Calculated properties

tetragonal ordered CdS₀.₂₅Se₀.₅Te₀.₂₅ (P-4m2) by mBEEF => calculated minimum direct band gap 1.100 eV
cubic CoGaSn (F-43m) by PET-OMAD-S (machine-learned potential) => mean atomic volume 17 A^3/atom
monoclinic Cu₂HgGeS₂Te₂ (C2) by PBEsol+D3(BJ) => mean atomic volume 23 A^3/atom
cubic MgNbZn₂ (Fm-3m) by HSE12 => density of states within about 0.2 eV of the Fermi energy 0.614 states/eV per atom, mean magnitude of the group velocity on the Fermi surface 4.498 10⁵ m/s, c11 79.73 GPa, c12 113.8 GPa, c44 54.12 GPa
orthorhombic Al₂B₄N₃P₃ (C222) by GGA-PBEsol (remark: doubtful: the gap is so narrow that the bands may be inverted) => electron effective mass 0.21 mₑ
tetragonal ordered Mg₀.₅Cd₀.₅SnSb₂ (I-4) by SevenNet-l3i5 (machine-learned potential) => G_VRH 8.91 GPa, Hill-averaged Young's modulus 24.80 GPa, c11 46.80 GPa, c12 34.00 GPa, c13 33.25 GPa, c33 47.05 GPa
zinc-blende CdS by HSE => calculated energy band gap 1.9 eV; vs lab value: band gap 2.4 eV (zincblende, 300 K, direct)
monoclinic ordered Sr₂OI₁.₅Br₀.₅ (Cm) by WC => electron effective mass 0.30 mₑ
rhombohedral AsGa₂Al₂N₅ (R3m) by SevenNet-l3i5 (machine-learned potential) (remark: without LO-TO splitting) => top zone-centre optical mode 738 1/cm
orthorhombic Pt₃Cd (Cmmm) by r²SCAN => density of states within about 0.2 eV of the Fermi energy 0.742 states/eV per atom, mean magnitude of the group velocity on the Fermi surface 5.007 10⁵ m/s, directionally averaged bare plasma frequency 6.704 eV, orientation-averaged ρλ product 6.948 10⁻¹⁶ Ω m²
tetragonal Ca₂SbAu (I4/mmm) by GGA-PBEsol => calculated energy band gap 0.2 eV
trigonal Mg₄HgZnO₆ (P-3m1) by B1WC => calculated energy band gap 2.4 eV